At the DFT (PBEsol) level, an SnS-type monolayer of GeSe (at +4% strain along the armchair axis with the other axis held, relaxed from a polar start) (remark: not checked against measurements) shows a valence band edge Ev relative to the vacuum above the top surface of -4.527 eV and a vacuum-aligned CBM (top-side vacuum reference) of -3.515 eV.

According to r2SCAN+rVV10, a 0°-aligned SnS2 van der Waals bilayer with no lateral offset (AbC AbC) (stacking written from the bottom layer up, anion sites capitalized) (remark: not checked against measurements) has an E_VBM − E_vac(top) at 0.32 of the way from Γ to M of -7.088 eV, a proportion of the valence-band-edge state localised in layer 1 from the bottom of 50 %, a proportion of the valence-band-edge state localised in layer 2 from the bottom of 50 %, a conduction band minimum at M relative to the top vacuum level of -5.193 eV, a layer-resolved CBM weight (layer 1, numbered bottom to top) of 50 % and a layer-resolved CBM weight (layer 2, numbered bottom to top) of 50 %.